Formula, Symmetry, System, Method, Remark, Density of states within about 0.4 eV of the Fermi level [states/eV per atom]
Cu5Se2O, P21/m, "P substituting for Se, 1 in 8", LDA, -, 0.375
V5B2Ge, Fmmm, "gallium replacing germanium (Ga_Ge), site fraction 1/4", GAM, -, 0.500
MoSi7C8, P3m1, "germanium replacing silicon (Ge_Si) (site 3 of 7), 4.76% Ge doping", PBEsol, "doubtful: the cells may differ in a second way, such as a distortion that only some of them made, so their differences needn't come from the stated change", 0.117
Hf6VBi2, P31m, -, HSE12s, -, 0.614